| Crystal | System | Functional | Remark | Average magnitude of C_Q = e²qQ/h for ¹¹⁵In over 8 sites where the species is In [MHz] | ¹¹⁵In C_Q magnitude (min. of 8 In sites) [MHz] | Magnitude of the ¹¹⁵In NQCC C_Q, highest of 8 In-occupied sites [MHz] | 1σ width of the distribution of indium-115 quadrupolar coupling (C_Q) magnitudes over 8 In sites [MHz] | 3-site mean of the magnitude of C_Q = eQV_zz/h for In-115 bound to 5 O [MHz] | 4-site mean of the magnitude of C_Q = eQV_zz/h for In-115 bound to 6 O [MHz] |
|---|---|---|---|---|---|---|---|---|---|
| melt-quenched amorphous InGaZnO4 (quench rate 270 K/ps) | metal atom (of those within 4 Å) whose 1s level changes most at interstitial H (charge +1) | DFT (r2SCAN) | such values missed their lab check, which had only other elements; a learned potential made the glass; some sites include a lasting rearrangement of the glass | 227 | 88 | 318 | 82 | 201 | 240 |